{"compound": "BaMg2Ga", "space_group": "Cmcm", "method": "DFT (r2SCAN)", "nearest neighbours (Mg–Ga) [Å]": 2.82, "nearest neighbours (Ba–Ga) [Å]": 3.51}
{"compound": "CoMnPtZn", "space_group": "#216", "method": "DFT (r2SCAN)", "states at the Fermi level per eV per atom of its element (Mn 3d)": 0.28, "states at the Fermi level per eV per atom of its element (Co 3d)": 0.31, "states at the Fermi level per eV per atom of its element (Pt 5d)": 0.17, "states at the Fermi level per eV per atom of its element (Zn 3d)": 0.009}
{"compound": "Al₃Ge₂PdSc₃", "space_group": "#189", "method": "DFT (r2SCAN)", "electrons per atom (filled shells, Sc 3d)": 1.9, "band centre from the Fermi level (filled shells, Sc 3d) [eV]": -2.30, "electrons per atom (filled shells, Pd 4d)": 9.3, "band centre from the Fermi level (filled shells, Pd 4d) [eV]": -4.59, "electrons per atom (filled shells, Al 3p)": 2.3, "band centre from the Fermi level (filled shells, Al 3p) [eV]": -3.95}
{"compound": "Cs₂CmBr₆", "space_group": "#164", "method": "r2SCAN+rVV10", "calculated band gap with spin-orbit coupling [eV]": 0.00}
{"compound": "C₁₇H₁₃F₃O₂S", "space_group": "#2", "method": "r2SCAN+rVV10", "distance to the next valence band [eV]": 0.00}
{"compound": "B₃LaNiO₇", "space_group": "#67", "method": "r2SCAN+U", "Neel temperature [K]": 13, "mean field temperature [K]": 19, "Curie Weiss temperature [K]": -20, "magnon bandwidth [meV]": 5.0, "fastest magnon speed [km/s]": 3.4, "slowest magnon speed [km/s]": 1.2}
{"compound": "AlAu₄Mn", "space_group": "#12", "method": "DFT (r2SCAN)", "remark": "metallic, and in good metals electrons carry most of the heat", "bulk over shear modulus": 4.45, "longitudinal sound speed [km/s]": 3.52, "transverse sound speed [km/s]": 1.46, "mean sound speed [km/s]": 1.65, "Debye temperature [K]": 193, "minimum lattice thermal conductivity [W/(m K)]": 0.55}
{"compound": "BaBr₆CeTl", "space_group": "#163", "method": "r2SCAN+U shifted to the HSE06 gap", "refractive index at 589 nm (across c)": 1.72, "refractive index at 589 nm (along c)": 1.68}
{"compound": "N₁₀Sc₅Zr₄", "space_group": "#12", "method": "DFT (r2SCAN)", "reflectance (450 nm) [%]": 33, "reflectance (550 nm) [%]": 30, "reflectance (633 nm) [%]": 25, "reflectance (650 nm) [%]": 24}
{"compound": "ordered LaGe₀.₅Si₀.₅", "space_group": "#38", "method": "DFT (r2SCAN)", "electrons per atom (filled shells, La 5d)": 2.2, "band centre from the Fermi level (filled shells, La 5d) [eV]": -1.94, "electrons per atom (filled shells, La 4f)": 0.1, "band centre from the Fermi level (filled shells, La 4f) [eV]": -1.68, "electrons per atom (filled shells, Ge 4s)": 1.3, "band centre from the Fermi level (filled shells, Ge 4s) [eV]": -8.63}
{"compound": "Br₆HgLi₂Pb", "space_group": "#146", "method": "hybrid DFT (HSE06)", "calculated least direct gap [eV]": 3.13, "calculated band gap with spin-orbit coupling [eV]": 2.81, "calculated least direct gap with spin-orbit coupling [eV]": 2.91}
{"compound": "BaBi₂O₄", "space_group": "#12", "method": "r2SCAN+rVV10", "hole mass (along b) [m_e]": 1.2, "hole mass (at 9° from a) [m_e]": 3.2, "hole mass (at 9° from the normal to the ab plane) [m_e]": 5.0}